DFT results

silicon-I, B-vacancy complex (VSi–BSi), charge 0, Cs symmetry, local vibrational mode: the highest of 2 / r2SCAN / harmonic vibrational wavenumber 695 1/cm / harmonic frequency calculated in the 64-atom host supercell with one k-point 687 1/cm / harmonic wavenumber ν̃ after ¹¹B → ¹⁰B isotope substitution of the defect boron atom 722 1/cm
beta-silicon nitride [P6₃/m], O–O defect pair (Oᵢ–Oᵢ), charge 0, C1 symmetry, local vibrational mode: the 2nd highest of 2 found about its light atoms, in a phonon gap / HSE06 at r2SCAN's lattice (remark: its lab check passed, but had no case like this; further local modes may be missing; may lie within the host's longitudinal optical band) / harmonic vibrational wavenumber 770 1/cm
α-cristobalite SiO₂(101) surface with 4.9 NH₂/nm², band of the rock of NH2 bonded to Si (2 modes per cell) at the reacting site after the step N-H* + Hf(NEtMe)4 → N-Hf(NEtMe)3* + HNEtMe, 1.6 nm² cell / PBEsol (remark: such values missed their lab check in r2SCAN+rVV10; one of several forms of this termination; the product may have lower forms) / intensity-weighted mean harmonic frequency 881 1/cm
HfO₂(1̄11) (monoclinic, hydroxylated, terminal OH 2.3/nm², bridging OH 2.3/nm²), loss peak (mostly the O-H stretch of OH bonded to Hf) in the infrared difference spectrum (after less before, reacting groups only, field normal to the surface, 20 cm-1 line width) of the step O-H* + MoO2Cl2 → O-MoO2Cl* + HCl, 1.3 nm² cell / r2SCAN+rVV10 (remark: such values missed their lab check in r2SCAN+rVV10; the product may have lower forms) / ω_harm 3809 1/cm